DFT results

The (11-20) surface of BaZn2Sb2 (space group P-3m1) (6.8 Å film) was studied in MACE-MPA-0 (machine-learned potential), where its surface energy σ equals 0.39 J/m².
The (11-20) surface of InSnBi (space group P3m1) (6.8 Å film) was studied in r2SCAN+SOC (remark: doubtful: it includes the strain energy of another functional's geometry), where its surface energy σ equals 0.23 J/m².
The (1 1 0) surface plane of cubic LiMgN (space group F-43m, No. 216) (5.3-Å-thick slab) was studied in r2SCAN+rVV10 (remark: doubtful: it includes the strain energy of another functional's geometry), where its surface energy σ equals 1.69 J/m².
The (11-20) surface plane of rhombohedral InGa3P3As (space group R3m, No. 160) (5.9-Å-thick slab) was studied in r2SCAN+D4, where its surface energy σ equals 0.89 J/m².
Within HSE06 hybrid DFT, the (11-20) surface plane of hexagonal Ba4Rh2AuZn (space group P-6m2, No. 187) (4.5-Å-thick slab) (remark: doubtful: it includes the strain energy of another functional's geometry) is found to have a surface energy σ of 0.41 J/m².
Within DFT-LDA, the (100) surface of VO (space group P4/nmm) (12.6 Å film) (remark: doubtful: it includes the strain energy of another functional's geometry) is found to have a surface energy σ of 1.31 J/m².
The (0 1 0) surface plane of orthorhombic Mg2Rh (space group Cmcm, No. 63) (13.6-Å-thick slab) was studied in PET-OMAD-S (machine-learned potential), where its surface energy σ equals 1.22 J/m².
Within BEEF-vdW, the (1 1 0) surface plane of orthorhombic Hf3TaNi2 (space group Fmm2, No. 42) (6.6-Å-thick slab) (remark: doubtful: it includes the strain energy of another functional's geometry) is found to have a surface energy σ of 2.23 J/m².
The (10-10) surface plane of rhombohedral Ta3V3Rh2 (space group R32, No. 155) (10.0-Å-thick slab) was studied in rMS-RPBEl (remark: doubtful: it includes the strain energy of another functional's geometry), where its surface energy σ equals 2.93 J/m².
Within DFT (PBEsol), the (0 1 0) surface plane of tetragonal Hf2RuPdBi2 (space group I-42d, No. 122) (4.5-Å-thick slab) is found to have a surface energy σ of 1.36 J/m².
Within HSE12s+SOC, the (11-20) surface plane of rhombohedral ordered Ta0.5Nb0.5C (space group R3m, No. 160) (6.2-Å-thick slab) (remark: doubtful: it includes the strain energy of another functional's geometry) is found to have a surface energy σ of 3.58 J/m².
Within r2SCAN meta-GGA, the (110) surface of Ni4CuSn (space group C2/m) (13.0 Å film) is found to have a surface energy σ of 2.03 J/m².
The (001) surface of GaP (space group P42/mnm) (7.7 Å film) was studied in SevenNet-l3i5+D3(BJ) (machine-learned potential), where its surface energy σ equals 0.91 J/m². Experimentally, GaP (zinc-blende, F-43m) has a surface energy of 1.9 J/m² ((110) face).
The (1 1 0) surface plane of cubic LaScGa2 (space group Fm-3m, No. 225) (7.5-Å-thick slab) was studied in DFT-LDA (remark: doubtful: it includes the strain energy of another functional's geometry), where its surface energy σ equals 1.23 J/m².
The (11-20) surface plane of trigonal MgAuP (space group P3m1, No. 156) (10.3-Å-thick slab) was studied in r2SCAN meta-GGA (remark: doubtful: it includes the strain energy of another functional's geometry), where its surface energy σ equals 0.70 J/m².
The (10-10) surface plane of rhombohedral Sc4Pd2CuIn (space group R-3m, No. 166) (4.1-Å-thick slab) was studied in MACE-MPA-0 (machine-learned potential), where its surface energy σ equals 1.19 J/m².
The (1 0 0) surface plane of tetragonal TaNb2CrN2 (space group P4/nmm, No. 129) (6.1-Å-thick slab) was studied in DFT (PBEsol), where its surface energy σ equals 2.94 J/m².
Within r2SCAN meta-GGA, the (10-10) surface plane of hexagonal KBaBi (space group P6_3/mmc, No. 194) (10.5-Å-thick slab) is found to have a surface energy σ of 0.76 J/m².
The (0 1 0) surface plane of orthorhombic BeZnTe2 (space group Pna2_1, No. 33) (4.1-Å-thick slab) was studied in rSCAN (remark: doubtful: it includes the strain energy of another functional's geometry), where its surface energy σ equals 0.27 J/m².
The (1 0 0) surface plane of tetragonal Zr2TiSi2 (space group P4/mbm, No. 127) (10.2-Å-thick slab) was studied in HISS (remark: doubtful: it includes the strain energy of another functional's geometry), where its surface energy σ equals 2.58 J/m².
The (11-20) surface of MnFe4Co (space group P3m1) (4.9 Å film) was studied in DFT (PBEsol) (remark: doubtful: the cells may differ in a second way, such as a distortion that only some of them made, so their differences needn't come from the stated change), where its surface energy σ equals 3.27 J/m².
The (1 1 0) surface plane of cubic Rb2NaRhF6 (space group Fm-3m, No. 225) (12.0-Å-thick slab) was studied in DFT-LDA (remark: doubtful: it includes the strain energy of another functional's geometry), where its surface energy σ equals 0.61 J/m².
The (1 0 1) surface plane of tetragonal PdFeOTe (space group P4/nmm, No. 129) (7.0-Å-thick slab) was studied in CHGNet 0.3.0 (machine-learned potential), where its surface energy σ equals 0.36 J/m².
Within r2SCAN meta-GGA, the (1 0 0) surface plane of tetragonal CoTi2Ge2 (space group P4/mbm, No. 127) (9.1-Å-thick slab) is found to have a surface energy σ of 1.87 J/m².